First-principles data

GaAl3P4 (space group P-43m, #215), Pd atom occupying a Ga lattice site, atomically ordered alloy
functional: r²SCAN with HSE06 band edges
remark: such peaks were too low in GaN
luminescence band maximum for radiative capture of an electron by the defect with charge 0: 0.98 eV

Ga3AlP4 (space group P-43m, #215), Ru interstitial, atomically ordered alloy
functional: r²SCAN with HSE06 band edges
remark: a lower state may be missing; such peaks were too low in GaN
luminescence band maximum for radiative capture of an electron by the defect with charge +1: 1.06 eV